Calculated properties

LuO₆PdYZn in R3, #146 by GGA-PBEsol => longitudinal speed of sound in a polycrystal 4.821 km/s, transverse speed of sound in a polycrystal 2.399 km/s, elastic Debye temperature 354.4 K